Computed values

r2SCAN-L gives Mg₆Ir₂Ag (space group P3̄m1, #164) (remark: doubtful: it includes the strain energy of another functional's geometry) an E_f of -0.29 eV atom⁻¹.
LDA gives HfZrIr₂Sn₂ (space group Pmn2₁, #31) (remark: doubtful: it includes the strain energy of another functional's geometry) an E_f of -0.56 eV atom⁻¹.